Calculated properties

With PBEsol on HSE06 geometries, we obtain for platinum incorporated on the aluminum sublattice (PtAl) in alpha-Al₂O₃ (charge -2, spin 1/2, about C1 symmetry, nucleus: O with 3 Al at 1.81 to 1.84 Å and 1 Pt at 2.01 Å, 2.01 Å from the atom with the most spin) (remark: this charge is never the stable one) a ¹⁷O A_iso of -4.21 MHz, an anisotropic part b of the ¹⁷O hyperfine interaction (A∥ = a_iso + 2b) of -8.10 MHz, an electric quadrupole interaction constant eQV_zz/h of O-17 of 1.87 MHz and a net spin within the atom's Voronoi cell of 0.055 electrons.
Calculations on lanthanum incorporated on the zirconium sublattice next to scandium incorporated on the zirconium sublattice (LaZr–ScZr) in monoclinic ZrO₂ (P2₁/c, monoclinic) (charge -1, spin 1/2, about C1 symmetry, nucleus: O with 1 O at 2.12 Å, 3 Zr at 2.18 to 2.21 Å and 1 Sc at 2.66 Å, 2.12 Å from the atom with the most spin) with HSE06 (remark: this charge is never the stable one) yield a ¹⁷O A_iso of -77.3 MHz, an anisotropic part b of the ¹⁷O hyperfine interaction (A∥ = a_iso + 2b) of -76.6 MHz, an electric quadrupole interaction constant eQV_zz/h of O-17 of -7.07 MHz, an asymmetry of the EFG tensor of 0.13, a net spin within the atom's Voronoi cell of 0.471 electrons and a s-projected spin magnetization within the atom's PAW sphere of 0.012 electrons.
Calculations on niobium incorporated on the hafnium sublattice next to hydrogen at an interstitial site (Nb_Hf–Hᵢ) in monoclinic HfO₂ (P2₁/c, monoclinic) (charge -1, spin 1/2, about C1 symmetry, nucleus: O with 2 Hf at 2.02 to 2.11 Å and 1 Nb at 2.08 Å, 2.08 Å from the atom with the most spin) with r2SCAN on HSE06 geometries (remark: in a test radical the isotropic part was over 25% off the all-electron value) yield a ¹⁷O A_iso of -0.29 MHz and an anisotropic part b of the ¹⁷O hyperfine interaction (A∥ = a_iso + 2b) of -3.52 MHz.
With DD-PBE0 on HSE06 geometries, we obtain for boron incorporated on the silicon sublattice next to phosphorus incorporated on the silicon sublattice (BSi–PSi) in hafnon (HfSiO₄) (charge -1, spin 1/2, about C1 symmetry, nucleus: O with 1 P at 1.68 Å and 2 Hf at 2.11 to 2.18 Å, 1.68 Å from the atom with the most spin) (remark: this charge is never the stable one) a ¹⁷O A_iso of -151 MHz, an anisotropic part b of the ¹⁷O hyperfine interaction (A∥ = a_iso + 2b) of -27.6 MHz, an electric quadrupole interaction constant eQV_zz/h of O-17 of -4.13 MHz and a net spin within the atom's Voronoi cell of 0.172 electrons.
With DD-PBE0 on HSE06 geometries, we obtain for lithium incorporated on the magnesium sublattice next to a vacancy on the oxygen sublattice (LiMg–VO) in magnesium oxide MgO (Fm3̄m, cubic) (charge 0, spin 1/2, about C4v symmetry, nucleus: O with 5 Mg at 2.06 to 2.10 Å and 1 Li at 2.15 Å, 4.78 Å from the atom with the most spin, mean of 4 alike) a ¹⁷O A_iso of -10.6 MHz, an anisotropic part b of the ¹⁷O hyperfine interaction (A∥ = a_iso + 2b) of -2.14 MHz, an electric quadrupole interaction constant eQV_zz/h of O-17 of -0.51 MHz and a net spin within the atom's Voronoi cell of 0.013 electrons.
Calculations on aluminum incorporated on the zirconium sublattice next to tungsten incorporated on the hafnium sublattice (AlZr–WHf) in hafnium zirconium oxide HfZrO₄ (Pc, monoclinic) (polar orthorhombic phase, Hf and Zr in alternate (001) planes, charge -2, spin 3/2, about C1 symmetry, nucleus: O with 1 Hf at 2.03 Å and 2 Zr at 2.03 to 2.14 Å, 2.89 Å from the atom with the most spin) with PBEsol on HSE06 geometries yield a ¹⁷O A_iso of -7.08 MHz, an anisotropic part b of the ¹⁷O hyperfine interaction (A∥ = a_iso + 2b) of -0.76 MHz and a net spin within the atom's Voronoi cell of 0.032 electrons.
With r2SCAN on HSE06 geometries, we obtain for germanium incorporated on the silicon sublattice next to magnesium incorporated on the silicon sublattice (GeSi–MgSi) in alpha-quartz SiO₂ (P3₂21, trigonal) (charge -1, spin 1/2, about C1 symmetry, nucleus: O with 1 Si at 1.61 Å and 1 Mg at 1.92 Å, 2.57 Å from the atom with the most spin) (remark: HSE06, which gave the structure, may spread the hole too far; in a test radical the isotropic part was over 25% off the all-electron value) a ¹⁷O A_iso of -55.9 MHz and an anisotropic part b of the ¹⁷O hyperfine interaction (A∥ = a_iso + 2b) of -60.1 MHz.
Calculations on indium incorporated on the gallium sublattice next to lithium incorporated on the gallium sublattice (InGa–LiGa) in beta-Ga₂O₃ (C2/m, monoclinic) (charge -1, spin 1/2, on the Ga site with 4 O at a mean 1.84 Å and the Ga site with 6 O at a mean 2.00 Å, about C1 symmetry, nucleus: O with 2 Ga at 1.78 to 1.84 Å and 1 Li at 1.83 Å, 2.77 Å from the atom with the most spin) with DD-PBE0 on HSE06 geometries yield a ¹⁷O A_iso of -8.29 MHz, an anisotropic part b of the ¹⁷O hyperfine interaction (A∥ = a_iso + 2b) of -7.37 MHz, an electric quadrupole interaction constant eQV_zz/h of O-17 of -5.63 MHz and a net spin within the atom's Voronoi cell of 0.041 electrons.
With HSE06, we obtain for substitutional technetium on the zinc site in wurtzite zinc oxide (charge +3, spin 1, about C3v symmetry, nucleus: O with 3 Zn at 1.97 Å and 1 Tc at 2.11 Å, 2.11 Å from the atom with the most spin) a ¹⁷O A_iso of 3.13 MHz, an anisotropic part b of the ¹⁷O hyperfine interaction (A∥ = a_iso + 2b) of 1.22 MHz, an electric quadrupole interaction constant eQV_zz/h of O-17 of -1.07 MHz, an asymmetry of the EFG tensor of 0.00, a net spin within the atom's Voronoi cell of 0.018 electrons and a s-projected spin magnetization within the atom's PAW sphere of -0.001 electrons.
With r2SCAN on HSE06 geometries, we obtain for nitrogen incorporated on the oxygen sublattice next to phosphorus incorporated on the silicon sublattice (NO–PSi) in zircon (ZrSiO₄) (charge -1, spin 1/2, about C1 symmetry, nucleus: O with 1 Si at 1.61 Å and 2 Zr at 2.19 to 2.20 Å, 2.2 Å from the atom with the most spin) (remark: this charge is never the stable one; in a test radical the isotropic part was over 25% off the all-electron value) a ¹⁷O A_iso of 2.43 MHz and an anisotropic part b of the ¹⁷O hyperfine interaction (A∥ = a_iso + 2b) of -0.92 MHz.
With PBEsol on HSE06 geometries, we obtain for gallium incorporated on the germanium sublattice (GaGe) in rutile GeO₂ (charge 0, spin 1/2, about Cs symmetry, nucleus: O with 2 Ge at 1.97 to 2.00 Å and 1 Ga at 2.06 Å, with the most spin) a ¹⁷O A_iso of -14.0 MHz, an anisotropic part b of the ¹⁷O hyperfine interaction (A∥ = a_iso + 2b) of -48.8 MHz, an electric quadrupole interaction constant eQV_zz/h of O-17 of 0.28 MHz and a net spin within the atom's Voronoi cell of 0.329 electrons.
With HSE06, we obtain for fluorine incorporated on the oxygen sublattice next to zirconium incorporated on the yttrium sublattice (FO–ZrY) in cubic Y₂O₃ (charge +1, spin 1/2, on the Y site with 6 O at a mean 2.28 Å, about C1 symmetry, nucleus: O with 1 Zr at 2.06 Å and 3 Y at 2.27 to 2.33 Å, 2.06 Å from the atom with the most spin) a ¹⁷O A_iso of -11.1 MHz, an anisotropic part b of the ¹⁷O hyperfine interaction (A∥ = a_iso + 2b) of -5.91 MHz, an electric quadrupole interaction constant eQV_zz/h of O-17 of 1.14 MHz, an asymmetry of the EFG tensor of 0.81, a net spin within the atom's Voronoi cell of 0.072 electrons and a s-projected spin magnetization within the atom's PAW sphere of 0.001 electrons.